First-principles data

crystal; case; functional; remark; Zn 1s binding energy shift in the initial-state approximation, relative to the Zn mean in the pristine film [eV]; defect-induced initial-state shift in the Zn 1s binding energy of the same atom [eV]
InGaZnO4 (amorphous, low density, 5.53 g/cm³); "Zn atom (bonded to 4 O; 3.51 Å from the defect) at an O vacancy (charge 0; the missing O was bonded to 1 In, 1 Ga and 1 Zn; nearest metals Zn at 1.4 Å, Ga at 1.7 Å, In at 1.9 Å, Zn at 2.8 Å and Zn at 3.4 Å)"; DFT-r2SCAN; "not checked against measurements; a learned potential made the glass; with the core hole its sign may differ"; 0.31; -0.12
amorphous 1:1:4 indium-gallium-zinc oxide; "Zn atom (bonded to 5 O; to 4 O without the defect; 3.55 Å from the defect) at an O vacancy (charge +2; the missing O was bonded to 1 Ga and 3 Zn; nearest metals Zn at 2.2 Å, Zn at 2.4 Å, Ga at 2.4 Å, Zn at 2.6 Å and Ga at 3.1 Å)"; DFT-r2SCAN; "not checked against measurements; a learned potential made the glass; without the cell's charged background, about 0.2 eV higher per unit of positive charge; with the core hole its sign may differ"; 0.35; 0.41
a-GaZnO (Ga:Zn = 1:2); "Zn atom (bonded to 4 O; 2.91 Å from the defect) at an O vacancy holding one H (charge +1; as H on metal; the missing O was bonded to 2 Ga and 2 Zn; nearest metals Ga at 1.7 Å, Zn at 2.5 Å, Zn at 2.7 Å, Zn at 3.4 Å and Ga at 3.6 Å)"; DFT-r2SCAN; "not checked against measurements; a learned potential made the glass; includes a lasting rearrangement of the glass; without the cell's charged background, about 0.2 eV higher per unit of positive charge; with the core hole its sign may differ"; 0.43; 0.40
amorphous In-Ga-Zn oxide (In:Ga:Zn = 2:1:1); "Zn atom (bonded to 4 O; 3.53 Å from the defect) at interstitial H (charge +1; as a hydroxyl; nearest metals Ga at 2.5 Å, In at 2.7 Å, In at 3.0 Å, In at 3.3 Å and Zn at 3.5 Å)"; DFT-r2SCAN; "not checked against measurements; a learned potential made the glass; without the cell's charged background, about 0.2 eV higher per unit of positive charge; with the core hole its sign may differ"; -0.01; 0.05
amorphous 1:3:6 indium-gallium-zinc oxide; "Zn atom (bonded to 5 O; 3.66 Å from the defect) at interstitial H (charge -1; as H on metal; nearest metals Zn at 1.7 Å, Zn at 1.7 Å, Ga at 2.6 Å, Zn at 2.7 Å and Ga at 3.0 Å)"; DFT-r2SCAN; "not checked against measurements; a learned potential made the glass; usually not the lowest form at this charge; without the cell's charged background, about 0.2 eV higher per unit of positive charge; with the core hole its sign may differ"; 0.12; -0.13
amorphous 4:1:1 indium-gallium-zinc oxide; "Zn atom (bonded to 4 O; 3.31 Å from the defect) at interstitial H (charge -1; as H on metal; nearest metals In at 1.8 Å, In at 2.5 Å, In at 2.9 Å, Zn at 3.3 Å and Zn at 3.5 Å)"; DFT-r2SCAN; "not checked against measurements; a learned potential made the glass; usually not the lowest form at this charge; includes a lasting rearrangement of the glass; without the cell's charged background, about 0.2 eV higher per unit of positive charge; with the core hole its sign may differ"; -0.26; -0.62